Computed values

* (001)-oriented polar orthorhombic Hf$_{0.5}$Zr$_{0.5}$O$_2$ film (space group Pca2_1) between two short-circuited RuAl(110) electrodes, 8 cation planes thick, ordered alloy, CsCl-type RuAl strained to fit the film, abrupt single-domain model, polarization counted from cubic fluorite, with 1/2 H added for each outermost cation at its top interface, polarized toward the top interface, at the interface that the polarization points toward: r2SCAN+rVV10 (remark: not checked against measurements) areal density of H(film)–Ru(electrode) contacts 3.8 per nm², d$_{min}$(H_film–Ru_electrode) 1.66 Å, avg. contact length, film H to electrode Ru 1.67 Å, areal density of O(film)–Al(electrode) contacts 3.8 per nm², d$_{min}$(O_film–Al_electrode) 2.00 Å, avg. contact length, film O to electrode Al 2.02 Å